| compound | space group | functional | vibrational free energy (50 K) [meV/atom] | vibrational free energy (100 K) [meV/atom] | vibrational free energy (200 K) [meV/atom] | vibrational free energy (298 K) [meV/atom] | vibrational free energy (600 K) [meV/atom] | vibrational free energy (1000 K) [meV/atom] |
|---|---|---|---|---|---|---|---|---|
| tungsten (W) | #223 | r²SCAN | 29 | 25 | 6 | -23 | -159 | -397 |